Calculated properties

rhombohedral AgNaSn2I6 (silver sodium tin iodide) (space group R3) by PBEsol => static permittivity 28.3